Computed values

At the r2SCAN meta-GGA level, CsAsS3 [Immm] (remark: doubtful) shows a hole effective mass mh* harmonically averaged over directions of 1.348 m_e.